Relaxed structures from a DFT study of these cases:
- a regular C-C bond with added S near the interface of SiO2 on the polar faces of 4H-SiC (model 4)
- a regular C-C bond near the interface of SiO2 on the polar faces of 4H-SiC (model 4)

They can include metastable forms and reference structures, such as a clean host or a free molecule. Learned potentials proposed many of the starting structures, and made any amorphous part.

A periodic cell (C92H8O62SSi118, charge +3, net moment 1 μB), relaxed in r2SCAN:
281
Lattice="11.0972 0 0 -0.4268 11.089 0 -0.2095 -0.4619 25.8273" pbc="T T T"
C 10.218 9.207 0.546
C 8.887 4.114 0.635
C 1.65 0.386 0.697
C 9.743 1.119 0.707
C 6.717 1.912 0.681
C 0.765 3.323 0.699
C -0.041 6.271 0.75
C 2.192 8.554 0.742
C 7.183 9.952 0.668
C 4.188 10.66 0.728
C 3.771 2.57 0.816
C 5.926 4.702 0.787
C 2.953 5.527 0.764
C 8.051 7.028 0.778
C 5.074 7.729 0.815
Si 6.316 0.156 1.249
Si 0.354 1.606 1.334
Si 8.453 2.371 1.289
Si 2.476 3.812 1.343
Si 10.594 4.563 1.331
Si 1.678 6.785 1.292
Si 9.773 7.521 1.3
Si 0.8 9.75 1.303
Si 8.926 10.461 1.252
Si 3.348 0.84 1.364
Si 7.633 5.304 1.361
Si 4.644 6.005 1.354
Si 6.772 8.236 1.376
Si 5.443 3.049 1.507
Si 3.847 8.976 1.506
C 6.357 0.126 3.188
C 0.371 1.594 3.227
C 8.479 2.345 3.206
C 2.496 3.809 3.245
C 10.61 4.553 3.228
C 1.669 6.788 3.207
C 9.772 7.521 3.208
C 0.802 9.723 3.205
C 8.919 10.46 3.176
C 3.362 0.843 3.256
C 5.483 3.056 3.341
C 7.631 5.291 3.252
C 4.663 6.014 3.253
C 6.784 8.255 3.257
C 3.816 8.985 3.338
Si 9.76 1.1 3.837
Si -0.044 6.284 3.839
Si 10.193 9.233 3.843
Si 7.213 9.982 3.843
Si 1.652 0.358 3.86
Si 6.791 1.829 3.878
Si 3.768 2.568 3.904
Si 0.792 3.318 3.862
Si 8.914 4.055 3.865
Si 5.935 4.791 3.903
Si 2.941 5.535 3.855
Si 8.073 7.019 3.864
Si 5.096 7.738 3.905
Si 2.085 8.493 3.876
Si 4.238 10.723 3.888
C 9.761 1.103 5.744
C 2.938 5.542 5.744
C -0.05 6.282 5.734
C 10.191 9.244 5.739
C 7.208 9.988 5.744
C 1.653 0.365 5.753
C 6.787 1.836 5.771
C 3.782 2.575 5.782
C 0.795 3.318 5.752
C 8.914 4.055 5.756
C 5.934 4.798 5.778
C 8.065 7.021 5.751
C 5.083 7.757 5.776
C 2.079 8.503 5.758
C 4.23 10.725 5.772
Si 8.065 0.611 6.4
Si 5.079 1.351 6.407
Si 2.074 2.092 6.391
Si 10.192 2.823 6.392
Si 7.216 3.561 6.4
Si 4.219 4.304 6.381
Si 1.228 5.045 6.366
Si 9.342 5.782 6.374
Si 6.359 6.525 6.391
Si 3.367 7.267 6.376
Si 0.37 8.007 6.374
Si 8.484 8.751 6.374
Si 5.508 9.491 6.397
Si 2.516 10.229 6.386
Si 10.617 10.967 6.38
C -0.048 -0.114 8.287
C 8.063 0.617 8.309
C 5.081 1.348 8.312
C 2.081 2.101 8.29
C 10.197 2.824 8.308
C 7.218 3.564 8.303
C 4.224 4.3 8.27
C 1.231 5.045 8.259
C 9.336 5.782 8.27
C 6.347 6.531 8.272
C 3.369 7.27 8.263
C 0.368 8.009 8.272
C 8.477 8.754 8.272
C 5.505 9.496 8.304
C 2.517 10.232 8.286
Si 1.666 0.38 8.899
Si 9.764 1.1 8.939
Si 6.785 1.846 8.937
Si 3.794 2.577 8.893
Si 0.805 3.336 8.914
Si 8.926 4.063 8.925
Si 5.93 4.806 8.879
Si 2.945 5.538 8.854
Si -0.053 6.271 8.873
Si 8.05 7.022 8.876
Si 5.072 7.768 8.895
Si 2.086 8.498 8.873
Si 10.181 9.251 8.882
Si 7.213 9.986 8.932
Si 4.219 10.714 8.937
C 2.955 5.536 10.725
C 8.043 7.023 10.75
C 1.676 0.389 10.802
C 3.801 2.576 10.799
C 0.814 3.343 10.845
C 8.933 4.066 10.84
C 5.929 4.815 10.761
C -0.048 6.266 10.753
C 5.072 7.775 10.79
C 2.084 8.491 10.755
C 10.179 9.254 10.766
C 7.21 9.994 10.847
C 9.758 1.099 10.861
C 6.778 1.853 10.859
C 4.213 10.705 10.869
Si 1.665 6.751 11.329
Si 9.762 7.508 11.32
Si 0.801 9.728 11.334
Si 0.375 1.605 11.424
Si 5.491 3.115 11.383
Si 2.552 3.833 11.368
Si 7.632 5.303 11.395
Si 4.645 6.049 11.362
Si 6.785 8.262 11.424
Si 6.35 0.121 11.5
Si 3.382 0.869 11.464
Si 8.486 2.353 11.493
Si 10.634 4.584 11.494
Si 3.765 8.953 11.457
Si 8.916 10.447 11.513
C 9.75 7.476 13.141
C 4.63 6.041 13.238
C 1.684 6.685 13.176
C 0.787 9.703 13.18
C 0.364 1.591 13.316
C 5.332 3.138 13.313
C 2.706 3.75 13.305
C 7.608 5.288 13.284
C 6.792 8.251 13.322
C 6.315 0.113 13.417
C 8.441 2.357 13.415
C 3.736 8.863 13.41
C 3.32 0.676 13.498
C 10.675 4.581 13.51
C 8.922 10.41 13.563
C 3.926 3.049 13.741
Si 1.554 0.271 13.796
Si 8.109 7.019 13.83
Si 5.886 4.875 13.881
Si 2.962 5.568 13.876
Si 0.001 6.453 13.939
Si 5.115 7.689 13.924
Si 1.895 8.382 13.922
Si 9.736 1.112 14.006
Si 0.888 3.278 13.991
Si 8.874 4.105 14.035
Si 10.312 9.048 13.953
Si 4.217 10.541 13.999
Si 6.705 1.859 14.054
Si 7.143 9.935 14.094
S 3.717 1.822 14.947
C 0.379 7.988 15.162
O 8.437 6.979 15.439
O 5.679 4.911 15.5
O 2.816 5.445 15.491
O 5.377 7.493 15.541
O 1.288 0.303 15.571
O 0.868 3.007 15.64
O 8.617 4.352 15.65
O 4.186 10.337 15.633
O 9.971 1.252 15.655
O 6.959 1.963 15.657
O 6.782 9.857 15.721
H 1.922 -0.128 16.166
H 0.37 8.006 16.245
Si 0.314 1.623 16.26
Si 8.467 5.747 16.507
Si 5.62 6.202 16.52
Si 5.446 10.112 16.655
Si 2.888 5.504 17.121
Si 6.675 1.84 17.251
O 7.049 6.013 17.302
O 9.8 5.741 17.396
O 6.083 0.373 17.495
O 1.439 6.12 17.509
O 4.304 6.257 17.462
O 5.518 2.91 17.574
O 0.586 1.421 17.79
O 4.95 9.118 17.844
O 3.169 4.102 17.875
O 7.966 1.922 18.236
Si -0.017 6.218 18.248
O -0.351 7.773 18.572
Si 4.443 3.441 18.66
O 10.49 10.382 19.156
Si 0.222 0.868 19.292
O 3.893 -0.289 19.404
O 3.734 2.259 19.449
Si 4.584 9.621 19.364
O 0.069 5.233 19.543
Si -0.023 8.946 19.641
O 5.344 4.327 19.69
O 10.107 1.81 19.791
Si 8.476 1.965 19.798
O 1.579 9.005 19.771
O 5.925 10.12 20.05
O 1.582 0.938 20.15
Si 3.207 0.949 20.186
O 2.26 6.476 20.228
O 7.89 3.39 20.341
O 4.038 8.385 20.258
Si 2.528 8.024 20.649
O 8.008 0.775 20.799
Si 6.415 3.892 20.848
Si 1.102 5.45 20.757
O 8.218 9.254 20.929
O 10.56 8.485 21.1
Si 7.072 10.366 21.121
O 1.834 4.149 21.392
O 5.804 2.58 21.567
O 3.672 1.048 21.742
O 8.566 6.735 21.719
Si 9.13 8.249 21.795
O 6.528 5.127 21.878
O 0.397 6.164 22.027
O 2.128 8.211 22.222
Si 4.582 2.141 22.506
O 6.563 10.078 22.633
Si 7.481 6.093 22.743
O 3.796 3.487 22.949
Si 2.462 4.362 22.893
Si 1.385 7.006 23.032
O 2.62 5.944 23.3
O 6.636 7.366 23.383
O 9.172 8.556 23.404
Si 6.25 8.93 23.732
O 5.213 1.523 23.876
O 8.232 5.17 23.89
O 7.66 2.539 24.041
O 4.643 9.013 23.952
O 2.973 -0.346 24.131
O 0.991 1.424 24.096
O 10.126 3.255 24.082
O 1.486 3.92 24.08
O -0.015 10.046 24.064
O 0.324 7.448 24.179
Si 10.373 8.668 24.495
Si 8.657 3.727 24.559
Si 1.472 -0.002 24.659
Si 0.478 2.842 24.671
Si 6.277 2.265 24.842
Si 3.47 9.625 24.857
O 7.039 9.458 25.06
O 5.749 3.831 25.211
O 2.444 8.331 25.197
H 9.539 0.666 25.434
H 3.629 2.12 25.549
H 2.778 5.075 25.5
H -0.254 5.792 25.482
H 7.804 6.564 25.514
H 4.808 7.274 25.549

A periodic cell (C92H8O62SSi118, charge +1, net moment 1 μB), relaxed in r2SCAN:
281
Lattice="11.0972 0 0 -0.4268 11.089 0 -0.2095 -0.4619 25.8273" pbc="T T T"
C 8.888 4.11 0.641
C 10.211 9.206 0.552
C 1.646 0.383 0.704
C 9.739 1.113 0.715
C 6.715 1.907 0.682
C 0.765 3.319 0.704
C 7.177 9.952 0.688
C 4.181 10.656 0.734
C 3.771 2.565 0.823
C 5.923 4.705 0.804
C 2.948 5.524 0.772
C -0.042 6.269 0.758
C 8.047 7.022 0.786
C 5.073 7.727 0.82
C 2.182 8.551 0.758
Si 6.316 0.142 1.25
Si 0.353 1.598 1.337
Si 8.453 2.362 1.292
Si 2.482 3.807 1.348
Si 10.597 4.559 1.335
Si 1.682 6.778 1.297
Si 9.771 7.511 1.303
Si 0.804 9.738 1.303
Si 8.921 10.45 1.255
Si 3.35 0.832 1.367
Si 7.63 5.294 1.365
Si 4.647 5.997 1.354
Si 6.772 8.228 1.379
Si 5.447 3.046 1.509
Si 3.843 8.962 1.505
C 6.352 0.121 3.192
C 0.367 1.591 3.23
C 8.474 2.341 3.209
C 10.608 4.549 3.232
C 1.667 6.783 3.215
C 9.77 7.517 3.213
C 0.799 9.719 3.21
C 8.916 10.455 3.181
C 3.358 0.839 3.261
C 5.481 3.052 3.345
C 2.495 3.805 3.251
C 7.629 5.286 3.258
C 4.66 6.01 3.259
C 6.78 8.249 3.263
C 3.813 8.98 3.341
Si 9.755 1.097 3.835
Si -0.048 6.283 3.838
Si 10.188 9.233 3.842
Si 7.206 9.98 3.839
Si 1.646 0.356 3.859
Si 6.783 1.825 3.879
Si 3.763 2.565 3.904
Si 0.788 3.316 3.862
Si 8.909 4.054 3.865
Si 5.929 4.79 3.902
Si 2.937 5.534 3.856
Si 8.067 7.017 3.862
Si 5.089 7.737 3.904
Si 2.08 8.492 3.873
Si 4.232 10.72 3.886
C 9.758 1.098 5.742
C 2.936 5.535 5.748
C -0.052 6.277 5.736
C 10.188 9.239 5.74
C 7.205 9.982 5.743
C 1.651 0.361 5.754
C 6.784 1.831 5.773
C 3.78 2.57 5.783
C 0.793 3.313 5.754
C 8.912 4.049 5.758
C 5.931 4.792 5.78
C 8.062 7.015 5.753
C 5.08 7.751 5.778
C 2.076 8.498 5.759
C 4.227 10.72 5.773
Si 8.061 0.606 6.397
Si 5.075 1.346 6.41
Si 2.073 2.088 6.394
Si 10.188 2.819 6.39
Si 7.212 3.557 6.4
Si 4.216 4.298 6.385
Si 1.225 5.041 6.366
Si 9.339 5.778 6.373
Si 6.355 6.52 6.391
Si 3.364 7.261 6.376
Si 0.367 8.003 6.372
Si 8.48 8.746 6.37
Si 5.504 9.485 6.395
Si 2.512 10.225 6.384
Si 10.614 10.963 6.378
C -0.051 -0.118 8.283
C 8.061 0.61 8.305
C 5.077 1.343 8.315
C 2.08 2.097 8.293
C 10.193 2.818 8.303
C 7.214 3.558 8.303
C 4.222 4.292 8.275
C 1.228 5.04 8.259
C 9.333 5.777 8.27
C 6.344 6.523 8.273
C 3.365 7.263 8.265
C 0.365 8.004 8.27
C 8.474 8.749 8.269
C 5.502 9.489 8.302
C 2.514 10.227 8.284
Si 1.664 0.376 8.9
Si 9.761 1.095 8.935
Si 6.784 1.839 8.939
Si 3.792 2.572 8.913
Si 0.8 3.33 8.914
Si 8.922 4.057 8.924
Si 5.927 4.797 8.888
Si 2.942 5.529 8.863
Si -0.055 6.265 8.871
Si 8.046 7.016 8.874
Si 5.07 7.76 8.897
Si 2.084 8.494 8.872
Si 10.178 9.246 8.877
Si 7.21 9.98 8.929
Si 4.216 10.708 8.939
C 2.951 5.525 10.73
C 8.04 7.019 10.746
C 1.673 0.383 10.796
C 6.781 1.843 10.848
C 3.799 2.568 10.819
C 0.805 3.337 10.831
C 8.929 4.063 10.836
C 5.927 4.803 10.766
C -0.05 6.263 10.75
C 5.07 7.764 10.79
C 2.082 8.488 10.751
C 10.175 9.249 10.759
C 7.208 9.987 10.842
C 9.756 1.094 10.857
C 4.211 10.697 10.863
Si 1.666 6.747 11.33
Si 9.76 7.505 11.315
Si 0.797 9.725 11.329
Si 0.374 1.602 11.419
Si 5.496 3.097 11.42
Si 2.539 3.819 11.402
Si 7.628 5.299 11.398
Si 4.642 6.035 11.374
Si 6.781 8.256 11.422
Si 6.346 0.117 11.496
Si 3.379 0.859 11.484
Si 8.483 2.348 11.488
Si 10.632 4.579 11.487
Si 3.765 8.946 11.456
Si 8.912 10.444 11.507
C 9.749 7.482 13.134
C 4.634 6.034 13.248
C 1.679 6.709 13.172
C 0.77 9.701 13.172
C 0.365 1.592 13.31
C 5.392 3.168 13.321
C 2.666 3.808 13.308
C 7.622 5.306 13.284
C 6.79 8.252 13.322
C 6.31 0.112 13.414
C 8.443 2.36 13.411
C 3.739 8.852 13.405
C 3.309 0.632 13.466
C 10.675 4.583 13.5
C 8.916 10.412 13.557
Si 1.557 0.266 13.775
C 3.946 3.141 13.822
Si 8.115 7.023 13.82
Si 5.902 4.86 13.883
Si 2.947 5.564 13.872
Si 0.003 6.458 13.925
Si 5.112 7.679 13.92
Si 1.889 8.391 13.912
Si 10.307 9.05 13.944
Si 9.738 1.115 13.994
Si 6.689 1.878 14.035
Si 0.908 3.291 13.97
Si 8.878 4.114 14.023
Si 4.204 10.534 13.985
Si 7.135 9.941 14.084
S 3.701 1.818 14.863
C 0.372 7.993 15.158
O 8.444 6.993 15.434
O 5.722 4.938 15.512
O 2.828 5.514 15.501
O 5.379 7.514 15.548
O 1.299 0.297 15.566
O 9.982 1.241 15.648
O 6.965 1.955 15.649
O 0.867 3.017 15.629
O 8.633 4.364 15.648
O 4.177 10.323 15.625
O 6.783 9.867 15.72
H 2.021 -0.027 16.13
Si 0.331 1.623 16.232
H 0.363 8.015 16.24
Si 8.479 5.761 16.496
Si 5.642 6.223 16.519
Si 5.437 10.114 16.639
Si 2.913 5.534 17.118
Si 6.672 1.835 17.232
O 7.074 6.043 17.313
O 9.816 5.756 17.391
O 6.062 0.376 17.487
O 1.464 6.147 17.534
O 4.335 6.268 17.481
O 5.535 2.921 17.577
O 0.593 1.43 17.773
O 4.952 9.128 17.846
O 3.18 4.125 17.872
O 7.961 1.901 18.23
Si -0.004 6.233 18.243
Si 4.452 3.456 18.647
O -0.348 7.786 18.579
O 10.496 10.394 19.156
Si 0.229 0.882 19.27
O 3.891 -0.276 19.405
O 3.739 2.274 19.438
Si 4.586 9.637 19.36
O 0.076 5.253 19.545
Si -0.021 8.959 19.645
O 5.348 4.335 19.69
O 10.108 1.817 19.774
Si 8.477 1.959 19.785
O 1.581 9.016 19.784
O 1.584 0.958 20.137
O 5.923 10.14 20.053
Si 3.21 0.969 20.179
O 2.273 6.489 20.241
O 7.892 3.385 20.328
O 4.041 8.406 20.264
Si 2.534 8.038 20.662
O 8.025 0.771 20.801
Si 6.421 3.894 20.841
Si 1.108 5.467 20.761
O 8.209 9.246 20.928
O 10.557 8.503 21.104
Si 7.072 10.367 21.127
O 1.831 4.161 21.392
O 5.81 2.582 21.559
O 3.67 1.068 21.735
O 8.576 6.735 21.725
Si 9.13 8.253 21.803
O 6.542 5.129 21.871
O 0.403 6.183 22.028
O 2.133 8.22 22.233
Si 4.588 2.152 22.507
O 6.566 10.08 22.637
Si 7.487 6.095 22.749
O 3.805 3.505 22.931
Si 2.46 4.366 22.896
Si 1.386 7.018 23.048
O 2.616 5.947 23.304
O 6.632 7.369 23.368
O 9.172 8.564 23.406
Si 6.247 8.934 23.745
O 5.218 1.533 23.871
O 8.234 5.167 23.889
O 4.639 9.023 23.944
O 7.661 2.54 24.042
O 2.97 -0.347 24.135
O 0.984 1.419 24.1
O 10.129 3.26 24.085
O 1.49 3.906 24.076
O -0.016 10.045 24.067
O 0.313 7.451 24.181
Si 10.365 8.674 24.514
Si 8.657 3.724 24.575
Si 1.471 -0.005 24.674
Si 0.477 2.838 24.685
Si 6.279 2.267 24.855
Si 3.464 9.619 24.868
O 7.043 9.442 25.063
O 5.744 3.826 25.212
O 2.448 8.323 25.192
H 9.536 0.661 25.442
H 2.775 5.071 25.509
H -0.257 5.789 25.49
H 7.798 6.563 25.523
H 3.627 2.115 25.557
H 4.806 7.271 25.555

A periodic cell (C92H8O62SSi118, charge +2), relaxed in HSE06:
281
Lattice="11.0972 0 0 -0.4268 11.089 0 -0.2095 -0.4619 25.8273" pbc="T T T"
C 10.216 9.208 0.566
C 1.646 0.388 0.728
C 9.74 1.119 0.733
C 6.714 1.913 0.701
C 0.765 3.325 0.725
C 8.888 4.118 0.66
C 7.177 9.956 0.685
C 3.773 2.57 0.846
C 5.926 4.71 0.817
C 2.948 5.53 0.793
C -0.039 6.277 0.779
C 8.05 7.027 0.808
C 5.073 7.733 0.842
C 2.186 8.56 0.773
C 4.182 10.661 0.759
Si 6.319 0.147 1.262
Si 8.454 2.369 1.305
Si 10.598 4.566 1.35
Si 1.685 6.788 1.317
Si 9.774 7.517 1.321
Si 0.806 9.742 1.32
Si 8.921 10.454 1.262
Si 3.351 0.837 1.386
Si 0.353 1.604 1.354
Si 2.482 3.813 1.364
Si 7.63 5.3 1.384
Si 4.65 6.001 1.369
Si 6.774 8.236 1.393
Si 5.449 3.053 1.528
Si 3.844 8.968 1.526
C 6.356 0.126 3.203
C 0.369 1.597 3.247
C 8.476 2.347 3.223
C 10.609 4.556 3.247
C 1.67 6.79 3.232
C 9.772 7.524 3.229
C 0.8 9.724 3.226
C 8.917 10.46 3.19
C 3.359 0.844 3.278
C 2.496 3.811 3.267
C 7.631 5.291 3.275
C 4.663 6.015 3.274
C 6.783 8.256 3.277
C 5.483 3.057 3.364
C 3.814 8.985 3.361
Si 9.755 1.102 3.84
Si -0.046 6.29 3.845
Si 10.189 9.24 3.849
Si 7.209 9.986 3.846
Si 1.647 0.361 3.867
Si 6.787 1.83 3.884
Si 3.764 2.571 3.911
Si 0.789 3.322 3.869
Si 8.911 4.059 3.873
Si 5.932 4.796 3.91
Si 2.939 5.54 3.862
Si 8.07 7.024 3.87
Si 5.092 7.742 3.91
Si 2.081 8.499 3.883
Si 4.235 10.726 3.893
C -0.05 6.282 5.745
C 1.652 0.366 5.764
C 9.76 1.103 5.752
C 6.787 1.836 5.782
C 3.782 2.575 5.793
C 0.795 3.319 5.763
C 8.915 4.054 5.768
C 5.934 4.798 5.79
C 2.938 5.542 5.757
C 8.065 7.021 5.762
C 5.083 7.758 5.787
C 2.078 8.504 5.77
C 10.19 9.245 5.75
C 7.207 9.989 5.752
C 4.23 10.726 5.782
Si 8.064 0.611 6.399
Si 5.079 1.352 6.407
Si 2.073 2.093 6.391
Si 10.192 2.823 6.391
Si 7.215 3.562 6.399
Si 4.218 4.305 6.38
Si 1.227 5.046 6.365
Si 9.341 5.783 6.373
Si 6.358 6.527 6.39
Si 3.366 7.269 6.374
Si 0.369 8.008 6.374
Si 8.482 8.752 6.372
Si 5.507 9.492 6.395
Si 2.515 10.231 6.385
Si 10.615 10.968 6.38
C -0.048 -0.112 8.289
C 8.063 0.617 8.312
C 5.081 1.347 8.315
C 2.081 2.102 8.293
C 10.197 2.823 8.311
C 7.218 3.564 8.306
C 4.225 4.299 8.272
C 1.231 5.045 8.261
C 9.335 5.782 8.273
C 6.347 6.531 8.275
C 3.369 7.27 8.265
C 0.367 8.009 8.275
C 8.476 8.755 8.273
C 5.506 9.497 8.306
C 2.517 10.233 8.288
Si 2.945 5.537 8.844
Si 1.667 0.38 8.891
Si 9.764 1.1 8.933
Si 6.786 1.846 8.93
Si 3.795 2.577 8.885
Si 0.805 3.336 8.907
Si 8.927 4.063 8.918
Si 5.931 4.805 8.87
Si -0.053 6.27 8.863
Si 8.05 7.022 8.866
Si 5.072 7.769 8.887
Si 2.086 8.498 8.864
Si 10.18 9.251 8.872
Si 7.213 9.986 8.925
Si 4.219 10.713 8.93
C 2.956 5.535 10.717
C -0.048 6.265 10.746
C 8.043 7.023 10.742
C 2.085 8.491 10.748
C 1.677 0.389 10.796
C 3.802 2.576 10.793
C 0.815 3.343 10.841
C 8.935 4.065 10.835
C 5.93 4.815 10.756
C 5.073 7.775 10.784
C 10.178 9.254 10.758
C 7.211 9.994 10.841
C 9.757 1.098 10.858
C 6.779 1.853 10.856
C 4.214 10.704 10.864
Si 4.645 6.049 11.348
Si 1.667 6.75 11.313
Si 9.763 7.508 11.301
Si 0.801 9.727 11.316
Si 0.375 1.605 11.41
Si 5.492 3.115 11.37
Si 2.554 3.833 11.354
Si 7.634 5.303 11.381
Si 6.785 8.261 11.41
Si 3.765 8.952 11.446
Si 6.35 0.12 11.488
Si 3.383 0.868 11.452
Si 8.487 2.353 11.483
Si 10.636 4.585 11.484
Si 8.916 10.445 11.504
C 9.75 7.474 13.121
C 4.63 6.039 13.224
C 1.686 6.681 13.158
C 0.787 9.701 13.161
C 0.364 1.59 13.301
C 5.331 3.137 13.302
C 2.71 3.746 13.293
C 7.61 5.287 13.27
C 6.792 8.25 13.309
C 6.315 0.112 13.405
C 8.442 2.357 13.406
C 3.732 8.859 13.399
C 3.322 0.679 13.477
C 10.68 4.582 13.498
C 8.923 10.404 13.551
C 3.928 3.047 13.719
Si 1.556 0.269 13.768
Si 8.112 7.017 13.809
Si 5.888 4.876 13.858
Si 2.964 5.565 13.858
Si 0.002 6.454 13.914
Si 5.116 7.687 13.903
Si 1.893 8.379 13.896
Si 10.313 9.044 13.928
Si 9.738 1.108 13.985
Si 6.702 1.859 14.038
Si 0.892 3.274 13.971
Si 8.879 4.108 14.017
Si 4.216 10.538 13.978
Si 7.14 9.933 14.078
S 3.718 1.812 14.909
C 0.381 7.986 15.133
O 8.45 6.98 15.416
O 1.296 0.303 15.546
O 5.686 4.914 15.476
O 2.818 5.441 15.473
O 5.38 7.492 15.519
O 9.977 1.243 15.633
O 6.954 1.961 15.643
O 0.873 2.995 15.618
O 8.631 4.361 15.631
O 4.18 10.346 15.613
O 6.769 9.853 15.703
H 1.915 -0.143 16.142
Si 0.319 1.611 16.234
H 0.376 8.002 16.215
Si 8.477 5.754 16.485
Si 5.626 6.203 16.492
Si 5.435 10.112 16.637
Si 2.898 5.498 17.102
Si 6.679 1.832 17.235
O 7.056 6.02 17.271
O 9.804 5.749 17.384
O 4.311 6.257 17.432
O 6.087 0.368 17.476
O 1.446 6.1 17.497
O 5.524 2.9 17.562
O 0.577 1.409 17.766
O 4.928 9.132 17.83
O 3.193 4.104 17.859
O 7.963 1.909 18.225
Si -0.009 6.215 18.237
O -0.329 7.773 18.55
Si 4.458 3.438 18.65
O 10.508 10.373 19.137
Si 0.228 0.859 19.272
O 3.911 -0.285 19.436
O 3.739 2.259 19.43
Si 4.585 9.614 19.364
O 0.068 5.241 19.537
Si -0.018 8.938 19.632
O 5.364 4.318 19.675
O 10.099 1.781 19.774
Si 8.47 1.946 19.789
O 1.581 8.999 19.771
O 5.942 10.071 20.041
O 1.59 0.945 20.123
Si 3.215 0.963 20.192
O 2.251 6.471 20.228
O 4.029 8.372 20.239
O 7.895 3.374 20.327
Si 2.524 8.016 20.651
O 7.984 0.761 20.783
Si 6.43 3.893 20.843
Si 1.09 5.456 20.764
O 8.232 9.267 20.949
O 10.551 8.477 21.079
Si 7.064 10.351 21.131
O 1.805 4.153 21.401
O 5.809 2.592 21.563
O 3.668 1.088 21.743
O 8.566 6.746 21.737
Si 9.137 8.254 21.813
O 6.55 5.136 21.857
O 0.385 6.178 22.023
O 2.127 8.2 22.218
Si 4.59 2.172 22.513
O 6.545 10.064 22.634
Si 7.479 6.1 22.756
O 3.806 3.526 22.914
Si 2.447 4.36 22.898
Si 1.373 7.009 23.037
O 2.592 5.938 23.302
O 6.624 7.369 23.378
O 9.193 8.565 23.411
Si 6.236 8.93 23.757
O 5.216 1.565 23.882
O 8.217 5.17 23.899
O 4.632 9.025 23.973
O 0.954 1.41 24.129
O 7.664 2.547 24.071
O 10.13 3.284 24.109
O 1.507 3.88 24.089
O -0.003 10.039 24.089
O 2.97 -0.34 24.166
O 0.322 7.447 24.183
Si 10.377 8.67 24.525
Si 8.655 3.737 24.592
Si 1.468 -0.003 24.698
Si 0.471 2.838 24.703
Si 6.279 2.281 24.875
Si 3.46 9.624 24.896
O 7.032 9.434 25.075
O 5.749 3.834 25.245
O 2.444 8.334 25.23
H 9.54 0.671 25.461
H 2.769 5.077 25.53
H -0.25 5.803 25.513
H 7.802 6.559 25.544
H 3.633 2.118 25.58
H 4.803 7.282 25.577
